## ordered Cs0.375Rb0.5K0.125F [R-3m]
r2SCAN results
F 2p orbital occupancy per atom: 5.8
occupied F 2p band center relative to the valence band maximum: -0.47 eV

## IrPdKO6 [P312]
r2SCAN results
computed width of the forbidden gap in the insulating spin sub-band: 0.74 eV

## Pd2LaCa4 [P21/m]
r2SCAN results
La 5d orbital occupancy per atom: 2.3
normalized first moment of the occupied La 5d projected density of states about EF: -1.53 eV
La 4f orbital occupancy per atom: 0.1
normalized first moment of the occupied La 4f projected density of states about EF: -1.88 eV
Pd 4d orbital occupancy per atom: 9.6
normalized first moment of the occupied Pd 4d projected density of states about EF: -3.14 eV

## Ag2NiPdO4 [P2/m]
r2SCAN+U results
mean atoms-in-molecules (AIM) charge on Ag: 0.54 e
mean atoms-in-molecules (AIM) charge on Ni: 1.34 e
mean atoms-in-molecules (AIM) charge on Pd: 1.48 e
mean atoms-in-molecules (AIM) charge on O: -0.97 e

## Pd5Sc2Ge [Pbam]
r2SCAN results
Sc 3d orbital occupancy per atom: 1.7
normalized first moment of the occupied Sc 3d projected density of states about EF: -3.46 eV
Pd 4d orbital occupancy per atom: 9.3
normalized first moment of the occupied Pd 4d projected density of states about EF: -3.80 eV
Ge 4s orbital occupancy per atom: 1.5
normalized first moment of the occupied Ge 4s projected density of states about EF: -9.36 eV

## Ni2La3 [R-3c]
r2SCAN results
abs. cross section per particle volume (small sphere in water, 400–700 nm): 15 μm²/μm³
abs. cross section per particle volume (small sphere in water, 700–1350 nm): 5.1 μm²/μm³

## Th4Si3S [I4/mmm]
r2SCAN results
PDOS(EF) of thorium 6d orbitals per eV per atom of Th: 0.37
PDOS(EF) of thorium 5f orbitals per eV per atom of Th: 0.24
PDOS(EF) of silicon 3p orbitals per eV per atom of Si: 0.21
PDOS(EF) of sulfur 3p orbitals per eV per atom of S: 0.031

## ZnK4As2 [R-3m]
r2SCAN+rVV10 shifted to the HSE06 gap results
computed blueshift of the absorption onset from the bandgap: 0.73 eV
lowest photon energy with direct absorption coefficient α_dir ≥ 10 μm⁻¹: 2.72 eV
direct optical absorption coefficient α at λ = 589 nm: 0.51 per μm
maximum theoretical PV efficiency for a 0.5-micrometer-thick absorber (direct absorption only): 14.7 %